First-principles data

HSE06 gives an iron-on-aluminum substitution in ordered Ga$_{0.75}$Al$_{0.25}$P (P-43m, no. 215) (chemically ordered alloy) a distance from the Fe atom to its nearest neighbour, P (charge 0) of 2.36 Å, a displacement of the Fe atom from the lattice site (charge 0) of 0.00 Å, a distance from the Fe atom to its nearest neighbour, P (charge -1) of 2.36 Å and a displacement of the Fe atom from the lattice site (charge -1) of 0.00 Å.